Simulation summary

Calculations on wurtzite lithium bromide with r2SCAN+rVV10 yield an electron DOS mass of 0.41 mₑ, a m*_DOS,h of 2.45 mₑ, a smallest splitting between the lowest and next conduction bands near the conduction band minimum of 1.92 eV, a lightest principal electron mass of 0.41 mₑ, a m*_e along the heaviest axis of 0.42 mₑ and an energy separation between the CBM and the opposite-spin conduction band edge of 0.00 eV. Calculations on pyrochlore Lu2V2O7 with HSE yield a net magnetization of 0.18 μB/atom. Measurements on Lu2V2O7 (Fd-3m) find a saturation moment per atom of 0.169 μB (pyrochlore, 4.2 K). Calculations on monoclinic NaGeSbO5 [C2/c, No. 15] with HSE yield a theoretical minimum direct band gap of 4.14 eV and a theoretical band gap including spin-orbit coupling of 4.14 eV. With DD-RSH-CAM with spin-orbit coupling, we obtain for hexagonal BaThN2 [P63/mmc, No. 194] a theoretical DD-RSH-CAM minimum direct gap minus fundamental gap of 0.04 eV.